Computed values

* Mn₂PdZn (P4/mmm), with the lattice vectors of Mn₂AuZn: PBE calculated bandgap 0.00 eV
* ScBN2 (Cmm2): rev-vdW-DF2 volume 13.3 Å3/atom
* LaBiAl₂O₆ (I-42m): SCAN electron band mass 0.30 m_0
* Ba2AgAuSb2 (P-6m2): LDA (remark: doubtful) average DOS within approximately ±0.2 eV of the Fermi level 0.056 states/eV per atom